When the reaction BuSH → SBu* + H* (by S-H scission, opening one of the surface's Si-O bonds; BuSH = butanethiol) on low-cristobalite SiO$_2$(101) carrying 4.9 surface-bound Cl per nm² (A = 1.63 nm² per cell) is calculated with r2SCAN+rVV10, the length of the new H-O bond in the product is 0.96 Å and the length of the new S-Si bond in the product is 2.11 Å.

We ran r2SCAN+rVV10 on the reaction O-H* + MoO2Br2 → O-MoOBr2(OH)* on amorphous Al$_2$O$_3$ with 7.2 OH per 100 Å² of surface (A = 1.11 nm² per cell) (remark: one patch of a glass that a learned potential made; the slab has a lower form) and found that its length of the new H-O bond in the product is 0.99 Å and its length of the new Mo-O bond in the product is 2.37 Å.

We ran r2SCAN+rVV10 on the reaction C5H13O2Si* + H2 → C5H14O2Si + H* at a full inhibitor layer of trimethoxy(propyl)silane (bound by Si(nPr)(OMe)3 + H* → SiC5H13O2* + CH4O; 2.5 per nm²) on amorphous HfO$_2$ with 6.7 OH per 100 Å² of surface (A = 1.19 nm² per cell) (remark: one patch of a glass that a learned potential made; the reference surface relaxed to a lower form) and found that its length of the new H-O bond in the product is 0.96 Å.

We ran r2SCAN+rVV10 on the reaction MoO2Cl* + H2 → MoHOCl(OH)* on hydroxylated monoclinic ZrO2(-111), with 4.5 bridging OH per nm², carrying the product of O-H* + MoO2Cl2 → O-MoO2Cl* + HCl (A = 1.33 nm² per cell) (remark: the precursor's own reaction is doubtful) and found that its length of the new H-O bond in the product is 0.96 Å and its length of the new Mo-H bond in the product is 1.69 Å.

When the reaction pyridine → C5H4N* + H* (by C-H scission) on amorphous WO3 with 4.1 OH per nm² (a model of tungsten's native oxide) (1.46 nm² cell) is calculated with r2SCAN+rVV10 (remark: one patch of a glass that a learned potential made), the length of the new H-O bond in the product is 0.97 Å and the length of the new C-W bond in the product is 2.10 Å.

We ran r2SCAN+rVV10 on the reaction H2 → H* + H* on Cu$_2$O(100) with a bridging OH density of 5.6 nm⁻², as a model of the native oxide on Cu (A = 1.43 nm² per cell) and found that its length of the new H-O bond in the product is 0.96 Å and its length of the new H-Cu bond in the product is 1.69 Å.

We ran r2SCAN+rVV10 on the reaction MoOCl4* + H2 → MoHCl4(OH)* on amorphous Ta$_2$O$_5$ substrate (OH coverage 4.7 nm⁻²) bearing the MoCl$_4$* and Cl* fragments of MoCl$_5$ in a relaxed configuration where Mo has pulled one O off the surface (A = 1.27 nm² per cell) (remark: one patch of a glass that a learned potential made; the precursor's own reaction is doubtful; the reference surface relaxed to a lower form; the slab has a lower form) and found that its length of the new H-O bond in the product is 0.97 Å and its length of the new Mo-H bond in the product is 1.66 Å.